HSE06 run on Zr2AuB2 in Cmmm finished: density of states within about 0.2 eV of the Fermi energy = 0.397 states/eV per atom
PBEsol run on MgRhSb in F-43m, no. 216 finished: density of states within about 0.2 eV of the Fermi energy = 0.576 states/eV per atom, ⟨vF⟩ = 7.301 10⁵ m/s, isotropic shear modulus μ (Hill approximation) = 37.29 GPa, E_VRH = 100.2 GPa, elastic modulus C11 = 154.8 GPa, elastic modulus C12 = 82.91 GPa
HSE06 run on Ti5Nb2 in C2/c, (001) surface, 13.4 Å film finished: density of states within about 0.2 eV of the Fermi energy = 0.854 states/eV per atom
r²SCAN run on Sc2Pd2Ge(110) in C2/c, no. 15, 9.5-Å-thick slab finished: density of states within about 0.2 eV of the Fermi energy = 0.612 states/eV per atom
TM run on PtSi2 in Pnnm, no. 58 finished: density of states within about 0.2 eV of the Fermi energy = 0.338 states/eV per atom
MS-B86bl run on InPd4Sb3(010) in Imm2, no. 44, 11.2-Å-thick slab finished: density of states within about 0.2 eV of the Fermi energy = 0.634 states/eV per atom
PBEsol run on La2AsTe in R-3m, no. 166 finished: density of states within about 0.2 eV of the Fermi energy = 0.440 states/eV per atom, ⟨vF⟩ = 5.431 10⁵ m/s, isotropic shear modulus μ (Hill approximation) = 35.54 GPa, E_VRH = 90.43 GPa, elastic modulus C11 = 112.0 GPa, elastic modulus C12 = 33.71 GPa
TM run on CsCo2S2 in I4/mmm, no. 139 finished: density of states within about 0.2 eV of the Fermi energy = 0.747 states/eV per atom, spin polarisation near the Fermi level = 43.80 %, max. atomic spin moment ms = 0.773 Bohr magnetons